DFT results

Calculations on Ni12K2As7 (space group #174) (at the r2SCAN equilibrium geometry) with PBEsol + Boltzmann transport with a constant relaxation time (remark: the same calculation in r2SCAN missed its lab check on Hall coefficients for a constant mean free path; the mean Hall coefficient's sign depends on the scattering that is assumed; so anisotropic that a polycrystal's value can lie far from the mean) yield a low-field Hall coefficient R0 for H ∥ a at T = 295 K of -2.94 ×10⁻¹⁰ m³/C, a 295 K low-field ordinary Hall coefficient (B along c, electrons negative, holes positive) of 4.47 ×10⁻¹⁰ m³/C and an ordinary RH at 295 K (low-field limit, directional average, negative if electron-like) of -0.474 ×10⁻¹⁰ m³/C.
With PBEsol + Boltzmann transport with electron-phonon scattering, we obtain for NiAs-type SnCu (remark: the same calculation in r2SCAN missed its lab check on Hall coefficients for a constant mean free path) a low-field Hall coefficient R0 for H ∥ a at T = 295 K of -0.370 ×10⁻¹⁰ m³/C, a 295 K low-field ordinary Hall coefficient (B along c, electrons negative, holes positive) of -0.866 ×10⁻¹⁰ m³/C, an ordinary RH at 295 K (low-field limit, directional average, negative if electron-like) of -0.535 ×10⁻¹⁰ m³/C and a 295 K Hall mobility calculated from directional means (phonon scattering only) of 10 cm2/V·s.